DFT results

## Ba$_5$SrTiO$_8$ [Immm, No. 71]
DFT (PBEsol) results
remark: doubtful: the cell and its end members may not have kept one structure
alloy formation enthalpy from the Fm-3m parent compounds Sr$_6$TiO$_8$ and Ba$_6$TiO$_8$: 9.953 meV per atom

## Ba$_3$Sr$_3$TiO$_8$ [C2/m, No. 12]
rigid-ion Morse (force field) results
remark: doubtful: the cell and its end members may not have kept one structure
alloy formation enthalpy from the Fm-3m parent compounds Sr$_6$TiO$_8$ and Ba$_6$TiO$_8$: 21.27 meV per atom